According to r2SCAN+rVV10, a Ta2Ni(110)/Ru(10-11) stack has an ideal work of separation of 6.33 J m-2, a shortest interatomic distance across the interface of 2.42 Å and a junction contact potential of -1.12 eV.

According to r2SCAN+rVV10, a SrZn2As2(0001)/GaAs(111)A stack, coincidence cell 3 has an ideal work of separation of 0.950 J m-2, a shortest interatomic distance across the interface of 2.55 Å and an interfacial dipole energy of 0.161 eV.

According to r2SCAN+rVV10, a Co2AlSi2(01-11)/IrGe4(10-11) stack has an ideal work of separation of 2.25 J m-2, a shortest interatomic distance across the interface of 2.32 Å and a junction contact potential of 0.177 eV.

At the r2SCAN+rVV10 level, a LaRh2(110)/AlNbO4(110) stack (remark: this method failed a lab check: work of separation) shows an ideal work of separation of 1.69 J m-2.

According to r2SCAN+rVV10, a MoO3(100)/InAs(100) stack has an ideal work of separation of 0.404 J m-2, a shortest interatomic distance across the interface of 2.26 Å and an interfacial dipole energy of 2.04 eV.

At the r2SCAN+rVV10 level, an In(110)/Ba3SnO(100) stack shows an ideal work of separation of 1.34 J m-2, a shortest interatomic distance across the interface of 3.64 Å and a junction contact potential of 1.49 eV.

At the r2SCAN+rVV10 level, a PbSe(100)/BiSe2(10-1) stack shows an ideal work of separation of 0.602 J m-2, a shortest interatomic distance across the interface of 2.96 Å and an interfacial dipole energy of -0.405 eV.

According to r2SCAN+rVV10, an Y5Ge3(0001)/MgTiO3(0001) stack (remark: this method failed a lab check: work of separation) has an ideal work of separation of 2.17 J m-2.

At the r2SCAN+rVV10 level, R-3m Bi2Te2Se(0001) on P63/mmc K3As(0001) shows an ideal work of separation of 0.463 J m-2, a shortest interatomic distance across the interface of 3.38 Å and an interfacial dipole energy of 2.17 eV.

According to r2SCAN+rVV10, a hexagonal CdSe(11-20)/GeAsSe(001) stack has an ideal work of separation of 0.221 J m-2, a shortest interatomic distance across the interface of 3.52 Å and an interfacial dipole energy of 0.0457 eV.

At the r2SCAN+rVV10 level, P21/c La2SiO5(010) on F-43m ScPtSb(110) shows an ideal work of separation of 1.42 J m-2, a shortest interatomic distance across the interface of 2.05 Å and an interfacial dipole energy of -2.06 eV.

At the r2SCAN+rVV10 level, Ibam Ba2ZnAs2(110) on I41/a CaMoO4(112) shows an ideal work of separation of 0.579 J m-2, a shortest interatomic distance across the interface of 2.69 Å and an interfacial dipole energy of -1.47 eV.